* Li3GaAl2O6 (space group C2/m), neutral Li vacancy (site 1 of 2), 36-atom cell, from the pure elements: DFT (PBE) (remark: doubtful: it includes the strain energy of another functional's geometry) E$_{form}$ 4.79 eV
* Pt-Cu-Ni compound PtCuNi (space group F$\bar{4}$3m), neutral Cu vacancy (V$_{Cu}$), 24-atom supercell, referenced to the pure elements: MACE-MPA-0 (machine-learned potential) E$_{form}$ -0.85 eV